Ge5InPt3 [Imm2, #44], (031) facet by DFT (r2SCAN) -> surface energy 0.69 J/m²
Li3Zn4NbS8 [P-4], (100) surface by DFT (r2SCAN) -> surface energy 0.57 J/m²
SeZr2 [Pnnm, #58], (100) facet by r²SCAN+rVV10 -> surface energy 1.40 J/m²
trigonal cesium nitrate, (01-12) facet by r²SCAN+rVV10 -> surface energy 0.30 J/m²
Be4Zn2As2Te3 [I-4m2], (103) surface by DFT (r2SCAN) -> surface energy 0.52 J/m²
Pt6SnZr [Fm-3m, #225], (331) facet by DFT (r2SCAN) -> surface energy 1.86 J/m²
BePdSe2 [P42/mmc, #131], (001) facet by DFT (r2SCAN) (remark: may be polar) -> surface energy 1.51 J/m²
Ni7Si [P4/mmm, #123], (001) facet by DFT (r2SCAN) -> surface energy 2.45 J/m²
ordered SrZr0.5Ti0.5N2 [P4mm, #99], (001) facet by DFT (r2SCAN) -> surface energy 0.82 J/m²
MgBeF4 [Cmcm], (111) surface by r²SCAN+rVV10 -> surface energy 0.74 J/m²
LaCu4P3 [P4/nmm], (113) surface by DFT (r2SCAN) -> surface energy 0.86 J/m²
ordered Sn0.2Ge0.8 [I41/a, #88], (112) facet by r²SCAN+rVV10 -> surface energy 1.13 J/m²
CdB2O4 [Pccn], (010) surface by DFT (r2SCAN) -> surface energy 0.43 J/m²
NiAs-type vanadium monotelluride [P63/mmc, #194], (10-10) facet by r²SCAN+rVV10 -> surface energy 1.04 J/m²
Ga4NiTb [Cmcm, #63], (112) facet, NSP calculation by DFT (r2SCAN) -> surface energy 1.09 J/m²
actinium bromide [P63/m, #176], (12-30) facet by r²SCAN+rVV10 -> surface energy 0.28 J/m²
VW4 [I4/mmm, #139], (110) facet by DFT (r2SCAN) -> surface energy 3.46 J/m²
Mo5SiAs2 [I4/mcm], (101) surface by DFT (r2SCAN) -> surface energy 1.41 J/m²
BiCdClO2 [P21/m, #11], (100) facet by r²SCAN+rVV10 -> surface energy 0.50 J/m²
BaPtSb [P63/mmc, #194], (10-14) facet by DFT (r2SCAN) -> surface energy 0.63 J/m²
Al6NiO12Ti [R-3, #148], (01-12) facet by DFT (r2SCAN) -> surface energy 1.58 J/m²
N10Sc2Zr7 [C2/m, #12], (11-1) facet by DFT (r2SCAN) -> surface energy 1.77 J/m²
N4Ta2Zr [Cmcm, #63], (023) facet by DFT (r2SCAN) -> surface energy 1.53 J/m²
La3ErO6 [R-3], (21-31) surface by DFT (r2SCAN) -> surface energy 1.05 J/m²